Computed values

PET-OMat-S (machine-learned potential) run on Cu2SnSiO6 (Pmm2) (remark: not the ground state; without LO-TO splitting) finished: top zone-centre optical mode = 893 1/cm
DFT-PBEsol run on AuCu4Ag (F-43m), on the lattice of AuCu4In (remark: without LO-TO splitting) finished: top zone-centre optical mode = 314 1/cm
DFT-r2SCAN run on ordered InAs₀.₈Sb₀.₂ (No. 160), under 1.5 GPa pressure (remark: without LO-TO splitting) finished: top zone-centre optical mode = 230 1/cm
DFT-PBEsol run on PdBaO₃ (No. 186) (remark: without LO-TO splitting) finished: top zone-centre optical mode = 600 1/cm
DFT-HSE06 run on AlGa₄LuP₆ (No. 156) (remark: without LO-TO splitting) finished: top zone-centre optical mode = 458 1/cm
DFT-r2SCAN run on InAlAsBi (No. 115) (remark: without LO-TO splitting) finished: top zone-centre optical mode = 328 1/cm
DFT-r2SCAN run on Ga₂InYN₄ (No. 82), (001) biaxial strain, ε∥ = -3.6%, ε⊥ = 0 (remark: without LO-TO splitting) finished: top zone-centre optical mode = 712 1/cm
DFT-HSE06 run on SrLiP (No. 187), (112̄0) biaxial strain, ε∥ = +2.4%, ε⊥ = 0 (remark: without LO-TO splitting) finished: top zone-centre optical mode = 413 1/cm
DFT-r2SCAN run on Al₂CdSeTe₃ (No. 1) (remark: without LO-TO splitting) finished: top zone-centre optical mode = 347 1/cm
DFT-PBEsol run on Sn₂PbMgTe₄ (No. 10), biaxially strained by +4.5% in the (001) plane (remark: without LO-TO splitting) finished: top zone-centre optical mode = 153 1/cm
DFT-PBEsol run on Cu₂Ag₄Sc₂B (No. 139) (remark: without LO-TO splitting) finished: top zone-centre optical mode = 525 1/cm
PET-OMat-S (machine-learned potential) run on Co₂PtSc (No. 123), under 10 GPa pressure (remark: doubtful: it relaxed to a cell whose proportions differ from the given one's by over 8%; without LO-TO splitting) finished: top zone-centre optical mode = 305 1/cm
HISS run on WRu2Zn (Fm-3m), at 10 GPa (remark: without LO-TO splitting) finished: top zone-centre optical mode = 287 1/cm
DFT-r2SCAN run on ordered Sn₀.₂₅Ge₀.₇₅Pb₂ (No. 156) (remark: without LO-TO splitting) finished: top zone-centre optical mode = 171 1/cm
SOGGA run on ordered W₀.₅Mo₀.₅Pt (No. 123) (remark: without LO-TO splitting) finished: top zone-centre optical mode = 228 1/cm
DFT-r2SCAN run on Pd₂WTi₃ (No. 65), under 1.5 GPa pressure (remark: without LO-TO splitting) finished: top zone-centre optical mode = 265 1/cm
DFT-PBEsol run on ZrTiGe (No. 25) (remark: without LO-TO splitting) finished: top zone-centre optical mode = 304 1/cm
PET-OMat-S (machine-learned potential) run on VZrHfN₃ (No. 186) (remark: without LO-TO splitting) finished: top zone-centre optical mode = 665 1/cm
DFT-r2SCAN run on HgSb₂S₂Cl₂ (No. 12), at the lattice parameters of HgSb₂Se₂Cl₂ (remark: without LO-TO splitting) finished: top zone-centre optical mode = 313 1/cm
DFT-r2SCAN run on CrB₃ (No. 166) (remark: without LO-TO splitting) finished: top zone-centre optical mode = 1009 1/cm
r2SCAN+D3(BJ) run on As₂Sb₂S₃ (No. 166) (remark: doubtful: it relaxed to a cell whose proportions differ from the given one's by over 8%; without LO-TO splitting) finished: top zone-centre optical mode = 303 1/cm
optB86b-vdW run on Ba2Au (P-3m1) (remark: without LO-TO splitting) finished: top zone-centre optical mode = 89 1/cm
PET-MAD-S 1.6 (machine-learned potential) run on ordered AlP₀.₂₅As₀.₅Sb₀.₂₅ (No. 160) (remark: without LO-TO splitting) finished: top zone-centre optical mode = 425 1/cm
PET-OMat-S (machine-learned potential) run on RbPN₂ (No. 227) (remark: without LO-TO splitting) finished: top zone-centre optical mode = 1210 1/cm
DFT-r2SCAN run on ordered In₀.₅Ga₀.₅P₀.₅Sb₀.₅ (No. 160), +3.6% uniaxial strain parallel to [0001] (remark: without LO-TO splitting) finished: top zone-centre optical mode = 303 1/cm
DFT-PBEsol run on tantalum digermanide (No. 180) (remark: without LO-TO splitting) finished: top zone-centre optical mode = 252 1/cm
DFT-PBEsol run on CdSiN₂ (No. 122), under 20 GPa pressure (remark: without LO-TO splitting) finished: top zone-centre optical mode = 999 1/cm
DFT-r2SCAN run on PtWZr₆ (No. 139), -0.8% uniaxial strain parallel to [110] (remark: without LO-TO splitting) finished: top zone-centre optical mode = 203 1/cm
DFT-PBEsol run on ScS₂ (No. 12) (remark: without LO-TO splitting) finished: top zone-centre optical mode = 516 1/cm
DFT-PBEsol run on Sn₂Pb₃S₅ (No. 71) (remark: without LO-TO splitting) finished: top zone-centre optical mode = 228 1/cm
PET-OMat-S (machine-learned potential) run on Al₃In₃P₅As (No. 8) (remark: without LO-TO splitting) finished: top zone-centre optical mode = 421 1/cm
PET-OMat-S (machine-learned potential) run on ordered In₀.₅Ga₀.₁₂₅Al₀.₃₇₅Sb (No. 115) (remark: without LO-TO splitting) finished: top zone-centre optical mode = 304 1/cm